Within GFN1-xTB (tight binding), Co2NiSi6 in Fmmm is found to have a volume of 14 Å³ per atom.

Within rigid-ion Morse (force field), rutile germanium dioxide in P4_2/mnm ([100] axis strained uniaxially by +1.6%) is found to have an energy relative to the unstrained cell of 2.466 meV/atom and a uniaxial stress, positive in tension of 5.238 GPa.